DFT results

am-SiO2 with a surface OH concentration of 4.1 per nm², C atom (in CH3In; bonded to 3 H and In) of the adsorbed product of the step O-H* + O-InMe2* → (O)2InMe* + CH4 (earlier: InMe3 binds at O-H and loses Me as CH4), coverage 0.69 × 10¹⁴ cm⁻² by r2SCAN+rVV10 (remark: one small patch, and a learned potential made the glass; the surface is metastable, as it has a lower form; the product may have lower forms) → bond length C-H 1.09 Å, bond length C-In 2.11 Å, height above the adsorbate-free surface's top heavy atom 2.2 Å